| crystal | space group | case | method | remark | maximum zone-center phonon frequency (no LO-TO splitting) [cm-1] |
|---|---|---|---|---|---|
| monoclinic K2CdBr2Cl2 | C2/m, no. 12 | (001) in-plane biaxial strain of -2.25% | DFT (r2SCAN) | without LO-TO splitting | 227 |